Computed values

According to r2SCAN meta-GGA, triclinic Ga₂₅Al₁₂B₃₆ (gallium aluminum boride) (P1̄) (no spin) has a volume of 12.6 Å³ per atom.

According to r2SCAN meta-GGA, AgScMoO5 (Pnma) has a volume of 14.9 Å³ per atom.

At the r2SCAN meta-GGA level, tetragonal ScRh₂As₂ (scandium rhodium arsenide) (I4/mmm) shows a volume of 16.6 Å³ per atom.

At the r2SCAN meta-GGA level, tetragonal intermetallic LaMn₂Al₂ (I4/mmm) shows a volume of 21.1 Å³ per atom.

At the HSE06 hybrid DFT level, trigonal WTi₂Al₃La₄Ba₂O₁₈ (P3̄) shows a volume of 11.8 Å³ per atom.

At the r2SCAN+rVV10 level, monoclinic MnBiO₂F (Cc) shows a volume of 14.0 Å³ per atom.

At the r2SCAN meta-GGA level, tetragonal intermetallic Ir₂Au₃ (I4/mmm) shows a volume of 16.2 Å³ per atom.

At the r2SCAN meta-GGA level, monoclinic YCu₃O₆ (yttrium copper oxide) (C2/c) shows a volume of 11.4 Å³ per atom.

According to r2SCAN meta-GGA, LaFe4Sb12 (Im-3) has a volume of 22.7 Å³ per atom.

At the r2SCAN meta-GGA level, orthorhombic intermetallic SrMg₃In (Pmma) shows a volume of 27.6 Å³ per atom.

At the r2SCAN meta-GGA level, orthorhombic Ba₃Zn₂O₅ (barium zinc oxide) (Cmce) shows a volume of 17.5 Å³ per atom.

According to DFT (PBEsol), hexagonal Nb₂CN (P6₃/mmc) has a volume of 10.8 Å³ per atom.